Calculated properties

When the (11-1) surface of Y5Ir2O12 (C2/m) is calculated with r2SCAN+rVV10, the surface energy γ is 1.5 J m⁻².
We ran AMSET in r2SCAN with spin-orbit coupling on ordered Cd0.8Zn0.2S (I-4, #82) (temperature: 300, carriers: electrons, doping: 19) and found that its electron mobility at 300 K (AMSET) is 269 cm²/(V s), its AMSET thermopower at n = 10¹⁹ cm⁻³ and T = 300 K is -107 μV K⁻¹ and its maximum n-type power factor at 300 K (AMSET) is 4.7 μW/(cm K²).
When an interstitial Cu atom in CdI2-type SiS2 is calculated with a hydrogen-like model (on r2SCAN+rVV10's band mass) (remark: a hydrogen-like estimate), the donor CTL below the CB minimum is 0.06 eV.
We ran r2SCAN on the (110) surface plane of HfAu2 (Immm, #71) and found that its surface energy γ is 1.2 J m⁻².